[GW (G0W0@PBEsol)] Zr3GeO8 (I-42m): calculated width of the largest electronic gap close to EF = 5.734 eV, calculated E_gap (HOMO-LUMO) = 5.734 eV
[r2SCAN-L] Ni₂AuInSb (#156), (112̄0) facet, 8.5 Å slab (remark: doubtful: it includes the strain energy of another functional's geometry): specific surface energy = 0.87 J/m^2
[HSE06 hybrid DFT] Pb₃SnSe₃Te (#99), (110) facet, 15.7 Å slab (remark: doubtful: it includes the strain energy of another functional's geometry): specific surface energy = 0.16 J/m^2
[optB88-vdW] ZrTa₄C₅ (#139): N(E) within ~0.2 eV of EF = 0.306 states/eV per atom
[WC] AlSnO₃ (#162): calculated width of the largest electronic gap close to EF = 2.023 eV, calculated E_gap (HOMO-LUMO) = 2.023 eV
[r2SCAN meta-GGA] UBN (#63), (100) facet, 3.5 Å slab: ⟨dNN⟩ = 1.769 Å, z_max − z_min of the slab's atomic positions = 1.682 Å, shortest nearest-neighbor distance = 1.528 Å
[DD-r2SCANH] SrAlSiN₃ (#4), neutral aluminum on the strontium site, calculated in a cell of 48 atoms: calculated width of the largest electronic gap close to EF = 2.806 eV, calculated E_gap (HOMO-LUMO) = 2.806 eV, total spin moment per cell = 1 Bohr magnetons, max. atomic spin moment ms = 0.220 Bohr magnetons
[vdW-DF3-opt1] Hf₅ZrFeSn₂ (#38) (remark: doubtful: it includes the strain energy of another functional's geometry): formation energy referenced to the P6̄2m phases of Zr₆FeSn₂ and Hf₆FeSn₂ = 11.81 meV atom⁻¹
[mBEEF] RbAuC₂ (#123), (110) facet, 12.6 Å slab: valence band maximum below the vacuum level = 5.04 eV
[r2SCAN meta-GGA] CsRbVF2Br4 (I-4m2): max. atomic spin moment ms = 0.983 Bohr magnetons, formation energy referenced to the I4/mmm phases of Rb₂VF₂Br₄ and Cs₂VF₂Br₄ = 4.263 meV atom⁻¹
[HSE06+D3] AlCl₃ (#148), sheet, 4L: calculated smallest direct gap = 7.037 eV
[HSE03] Ba₂ScO₄ (#139), (100) facet, 4.1 Å slab: N(E) within ~0.2 eV of EF = 0.716 states/eV per atom
[r2SCAN+rVV10] Rb₄K₂Fe₂O₅ (#8), neutral missing oxygen atom (site 3 of 3), calculated in a cell of 26 atoms: total spin moment per cell = 0.000 Bohr magnetons, max. atomic spin moment ms = 3.227 Bohr magnetons
[r2SCAN meta-GGA] 2H-AgAlO₂, (101̄0) facet, 10.0 Å slab: specific surface energy = 1.04 J/m^2
[GGA-PBEsol] Sc₂NiAl₈ (#123), neutral nickel on the aluminum site (site 3 of 3), calculated in a cell of 44 atoms: N(E) within ~0.4 eV of EF = 0.331 states/eV per atom
[r2SCAN meta-GGA] TiNi₂Al₅ (#10): unit-cell parameter a = 4.597 Å, lattice constant b = 5.555 Å, c lattice constant = 4.628 Å
[GGA-PBEsol] Y2ScInN4 (C2/m), Mg substituting for In, 1 in 4: calculated width of the largest electronic gap close to EF = 0.839 eV, calculated E_gap (HOMO-LUMO) = 0.000 eV
[GGA-PBEsol] Ba₂OsInO₆ (#225), substitutional rubidium impurity at the barium site, 1-in-6 replacement (remark: not the ground state): total spin moment per cell = 8 Bohr magnetons, max. atomic spin moment ms = 1.340 Bohr magnetons
[HSE12] LiBaGaP₂ (#12), (100) facet, 10.8 Å slab: valence band maximum below the vacuum level = 3.82 eV
[rVV10] MnGaGe (#129): N(E) within ~0.4 eV of EF = 0.529 states/eV per atom, spin polarisation near the Fermi level = -42.40 %, max. atomic spin moment ms = 1.707 Bohr magnetons; vs experiment: ordered moment 1.66 μB (Cu2Sb type, for Mn, M(I) site)
[HSEsol+SOC] Ag₅F₃Br₂ (#12), (100) facet, 5.1 Å slab: valence band maximum below the vacuum level = 6.88 eV
[BEEF-vdW] WMo₂VTe₈ (#156), neutral missing tellurium atom (site 4 of 8), calculated in a cell of 36 atoms: total spin moment per cell = 4.936 Bohr magnetons, max. atomic spin moment ms = 0.977 Bohr magnetons
[WC] SrNi4P2 (Cmmm) (remark: doubtful: it includes the strain energy of another functional's geometry): ΔHf = -0.64 eV/atom
[HISS] V₄Al₃ (#139), (100) facet, 4.7 Å slab: WF = 3.37 eV